Within DFT-HSE06, Cd incorporated on the W sublattice in 2H-tungsten(IV) selenide is found to have a zero phonon line (electron capture at charge 0) of 1.11 eV, a relaxation energy (electron capture at charge 0) of 0.07 eV, an emission peak if radiative (electron capture at charge 0) of 1.04 eV and an emission width at 300 K (electron capture at charge 0) of 0.14 eV. Within LAK on r²SCAN geometries, an O atom (bonded to 2 In and 1 Zn; to 3 In without the defect; 3.55 Å from the defect) at interstitial H (charge -1; as a hydroxyl; nearest metals In at 2.4 Å, In at 2.5 Å, In at 2.6 Å, In at 2.7 Å and In at 2.9 Å) in amorphous multicomponent oxide with In, Ga and Zn cations in a mole ratio of 10:1:1 (remark: such values missed their lab check; a learned potential made the glass; the structure isn't a minimum in HSE06; it may ionize in a larger cell; metals trap two of the electrons, and in HSE06 such forms are almost never as stable as charge +1; includes a lasting rearrangement of the glass) is found to have a quadrupole coupling C_Q of ¹⁷O of 4.39 MHz.